formula & symmetry & system & theory & remark & result \\
\hline
CaFeO2Cl & C2/m & - & r²SCAN+U & - & RMS atomic displacement (Ca, a axis, 298 K) 0.109 angstrom; rms vibrational amplitude of Ca in the b direction at 298 K 0.085 angstrom; Ca c-axis RMS displacement at 298 K 0.092 angstrom; RMS atomic displacement (Fe, a axis, 298 K) 0.068 angstrom; rms vibrational amplitude of Fe in the b direction at 298 K 0.074 angstrom; Fe c-axis RMS displacement at 298 K 0.092 angstrom \\
Ba2PtIrN2 & Pmmm & - & r²SCAN & - & ρa(300 K) 3.5 micro-ohm cm; ρb(300 K) 4.1 micro-ohm cm; ρc(300 K) 40 micro-ohm cm \\
Y4C7 & P21/c & at 300 kelvin & r²SCAN & - & frequency at which the normalised accumulated lattice thermal conductivity for 100 nm crystallites reaches 50% 81 cm^-1; frequency at which the normalised accumulated lattice thermal conductivity for 100 nm crystallites reaches 90% 173 cm^-1 \\
AgMg2GaTe4 & I-42m & - & r²SCAN+rVV10 & - & per-axis rms displacement of Ag atoms from equilibrium at 0 K 0.054 angstrom; per-axis rms displacement of Mg atoms from equilibrium at 0 K 0.064 angstrom; per-axis rms displacement of Ga atoms from equilibrium at 0 K 0.047 angstrom; per-axis rms displacement of Te atoms from equilibrium at 0 K 0.043 angstrom \\
Ce3Cu3Sb4 & I-43d & at 300 kelvin & r²SCAN & - & median mean free path Λ of thermal energy carriers 29 nm; median heat-carrier speed 2.3 km/s; median lifetime of heat-carrying phonons 11 ps \\
Ag2HgSnTe2S2 & C2 & conduction-band electrons & r²SCAN+SOC & The undoped crystal's own electrons and holes change the coefficient by 10 μV/K or more up to 10¹⁸ per cm³ at 600 K and up to 10¹⁹ at 900 K, and the second set's often at heavier doping and lower temperature too. Those values hang on the gap, and on giving electrons and holes the same relaxation time. r2SCAN usually makes a gap too narrow. HSE06 gives these bands a gap of 0.58 eV & thermoelectric power (TEP) at 900 K with doping of 1e+18 per cubic centimetre -109 μV/K; thermoelectric power (TEP) at 900 K with doping of 1e+19 per cubic centimetre -139 μV/K; thermoelectric power (TEP) at 900 K with doping of 1e+20 per cubic centimetre -122 μV/K \\
MgCdTe2 & P3m1 & - & r²SCAN+rVV10 & - & phonon free energy Fph(50 K) 22 meV atom⁻¹; phonon free energy Fph(100 K) 15 meV atom⁻¹; phonon free energy Fph(200 K) -13 meV atom⁻¹; phonon free energy Fph(298 K) -53 meV atom⁻¹; phonon free energy Fph(600 K) -217 meV atom⁻¹; phonon free energy Fph(1000 K) -495 meV atom⁻¹ \\
SrAg2SiS4 & I222 & - & r²SCAN & signs depend on the cell's orientation & nonlinear optical coefficient d14 2.81 pm/V \\
CoAsS & Pmn21 & - & HSE06+SOC & - & intrinsic electrical conductivity divided by the relaxation time at 600 K 0.0027 ×10¹⁸ per Ω m s; intrinsic electrical conductivity divided by the relaxation time at 900 K 0.070 ×10¹⁸ per Ω m s \\
Sr2Ag2TeSF2 & P4mm & - & r²SCAN & - & single-crystal elastic constant C11 109 GPa; single-crystal elastic constant C12 30.4 GPa; single-crystal elastic constant C13 43.8 GPa; single-crystal elastic constant C33 71.9 GPa; single-crystal elastic constant C44 31.2 GPa; single-crystal elastic constant C66 23.1 GPa \\
K2LaBiTe4 & P2/m & - & r²SCAN+rVV10 & - & phonon free energy Fph(50 K) 15 meV atom⁻¹; phonon free energy Fph(100 K) 7 meV atom⁻¹; phonon free energy Fph(200 K) -25 meV atom⁻¹; phonon free energy Fph(298 K) -69 meV atom⁻¹; phonon free energy Fph(600 K) -248 meV atom⁻¹; phonon free energy Fph(1000 K) -546 meV atom⁻¹ \\
MgRu2O6 & P42/mnm & - & r²SCAN & - & axial strain εa (%) at a volume strain of 1% 0.39; percent change in lattice parameter c per 1% change in volume 0.22 \\
SmCuPb & P63mc & - & r²SCAN & - & Drude plasma frequency 1.8 eV; ⟨v_F²⟩^(1/2) 0.48 ×10⁶ m/s; N_↑(EF) + N_↓(EF) 0.13 per eV per atom; electron-phonon coupling strength 0.09; transport e-ph coupling strength (λtr) 0.10; phonon energy at which the cumulative transport electron-phonon coupling reaches half its total 12 meV \\
GaAl2P3 & Cc & holes & r²SCAN+SOC & - & thermoelectric power (TEP) at 900 K with doping of 1e+18 per cubic centimetre 718 μV/K; thermoelectric power (TEP) at 900 K with doping of 1e+19 per cubic centimetre 520 μV/K; thermoelectric power (TEP) at 900 K with doping of 1e+20 per cubic centimetre 323 μV/K; thermoelectric power (TEP) at 900 K with doping of 1e+21 per cubic centimetre 141 μV/K \\
KLiO & Cmce & - & r²SCAN & - & mean atomic volume 14.5 Å3/atom \\
Ag2SiTe2Se & Cmc21 & positive charge carriers (holes) & r²SCAN+SOC & The undoped crystal's own electrons and holes change the coefficient by 10 μV/K or more up to 10¹⁸ per cm³ at 600 K and up to 10¹⁹ at 900 K, and the second set's often at heavier doping and lower temperature too. Those values hang on the gap, and on giving electrons and holes the same relaxation time. r2SCAN usually makes a gap too narrow. HSE06 gives these bands a gap of 1.03 eV & max. power factor/τ (T = 300 K) 5.6 ×10¹⁰ W/(m K² s); max. power factor/τ (T = 600 K) 17 ×10¹⁰ W/(m K² s); max. power factor/τ (T = 900 K) 28 ×10¹⁰ W/(m K² s) \\